{"formula": "Sc2Y2GaN5", "sg": "R-3m", "xc": "r²SCAN", "mean electron effective mass [electron masses]": 0.31}
{"formula": "AlCl₆CsHg", "sg": "P312", "xc": "TASK", "mean electron effective mass [electron masses]": 1.97}